First-principles data

Q: What does r²SCAN give for LaCoPO (lanthanum cobalt oxyphosphide) (space group No. 129)?
A: The C_abs/V of a small sphere in water (400–700 nm) is 19 μm²/μm³ and the C_abs/V of a small sphere in water (700–1350 nm) is 7.4 μm²/μm³.